compound & space group & theory & B 2p electron count per atom (filled states) & barycentre of the filled part of the B 2p band referenced to the Fermi energy [eV] \\
\hline
B$_2$Co$_5$MnTi$_2$ & P4/mbm, tetragonal & r2SCAN meta-GGA & 2.8 & -4.53 \\